Calculated properties

Within vdW-DF-C09, SnPdF6 (R-3m) is found to have an average volume per atom of 12.9 Å3/atom.
In2NaBr3 (Immm) was studied in SevenNet-0 (machine-learned potential), where its average volume per atom equals 33.8 Å3/atom.